Simulation summary

[PBEsol ΔSCF on r2SCAN+rVV10 geometries] adsorbate-free cubic-phase TaN(100) with structural distortion, surface Ta atom (bonded to 5 N, and to O of the adsorbate; 0.5 Å below the adsorbate-free surface's top heavy atom) beside reacted H2O (split into OH (on Ta) and H (on N)), coverage 0.65 per nm² (remark: its lab check passed, but had no case like this; the thin slab distorts; the surface is metastable, as it has a lower form; the slab is probably too thin, so it may be 0.4 eV off; other products may be lower): core-level Ta 4f7/2 binding-energy shift (relative to the substrate's own line) = 0.34 eV